Calculated properties

Task: estimate the PBEsol ΔSCF on r2SCAN+rVV10 geometries result for a C atom (in CH3O; bonded to 3 H and O) of the adsorbed product of the step MeOH → OMe* + H* (MeOH dissociates at a bond to H) on bare rutile-phase TiO$_{2}$ (110) substrate (adsorbate coverage of 0.87 per nm²) (remark: the product may have lower forms).
Answer: C 1s BE (vs. E$_{vac}$ of the adsorbate-free surface, one-point calibration to experiment) 291.84 eV

Q: What does HSE06 ΔSCF on r2SCAN+rVV10 geometries give for a C atom (bonded to 3 H and C; one of 3 alike) of intact adsorbed NEt3 on monoclinic ZrO$_{2}$($\bar{1}$11) hydroxylated to 4.5 bridged OH groups/nm² (adsorbate coverage of 0.75 per nm²) (remark: its lab check passed, but had no case like this)?
A: The C 1s BE (vs. E$_{vac}$ of the adsorbate-free surface, one-point calibration to experiment) is 290.03 eV.

Task: estimate the r2SCAN ΔSCF on r2SCAN+rVV10 geometries result for a C atom (in C2H5; bonded to 2 H and C, and to 2 Cu of the surface) of the adsorbed product of the step ZnEt2 → ZnEt* + Et* on clean Cu(110) (adsorbate coverage of 0.93 per nm²) (remark: its lab check passed, but had no case like this; the product may have lower forms).
Answer: C 1s binding energy (referenced to the Fermi level, calibrated to one measured line) 283.43 eV

Q: What does HSE06 ΔSCF on r2SCAN+rVV10 geometries give for a C atom (bonded to H and 2 C; C-C 1.38 to 1.39 Å; one of 2 alike) of intact adsorbed pyridine on clean amorphous Al$_{2}$O$_{3}$ surface (adsorbate coverage of 0.90 per nm²) (remark: one small patch, and a learned potential made the glass; a bond of the surface opens; less sure, as electrons probably drifted into a level that the hole pulls down)?
A: The C 1s BE (vs. E$_{vac}$ of the adsorbate-free surface, one-point calibration to experiment) is 292.07 eV.

Q: What does HSE06 ΔSCF on r2SCAN+rVV10 geometries give for a C atom (in C5H14OSbSeSi; bonded to 2 H, O and C) of the adsorbed product of the step O-Sb(OEt)2* + Se(SiMe3)2 → O-Sb(OEt)(Se(SiMe3))* + SiMe3(OEt) (earlier: Sb(OEt)3 binds at O-H and loses OEt as EtOH) on α-cristobalite SiO$_{2}$(101) with 4.9 Q³ silanols/nm² (adsorbate coverage of 0.61 per nm²) (remark: its lab check passed, but had no case like this; the product may have lower forms; less sure, as electrons probably drifted into a level that the hole pulls down)?
A: The C 1s BE (vs. E$_{vac}$ of the adsorbate-free surface, one-point calibration to experiment) is 291.95 eV.

Q: What does PBEsol ΔSCF on r2SCAN+rVV10 geometries give for a C atom (bonded to 3 H and C; 0.5 Å above the adsorbate-free surface's top heavy atom) of intact adsorbed AlEt3 on amorphous HfO$_{2}$ with 6.7 F atoms/nm² (adsorbate coverage of 0.84 per nm²) (remark: its lab check passed, but had no case like this; one small patch, and a learned potential made the glass; the surface is metastable, as it has a lower form)?
A: The C 1s BE (vs. E$_{vac}$ of the adsorbate-free surface, one-point calibration to experiment) is 289.42 eV.

Q: What does HSE06 ΔSCF on r2SCAN+rVV10 geometries give for a C atom (in CO; bonded to O, and to N and Si of the surface) of reacted Mo(CO)6 (split into C5MoO5 (on N and Si) and CO (on N and Si)) on bare β-Si3N4(0001) (coverage 0.67 per nm²) (remark: its lab check passed, but had no case like this; the surface is metastable, as it has a lower form; other products may be lower; less sure, as electrons probably drifted into a level that the hole pulls down)?
A: The C 1s BE (vs. E$_{vac}$ of the adsorbate-free surface, one-point calibration to experiment) is 293.03 eV.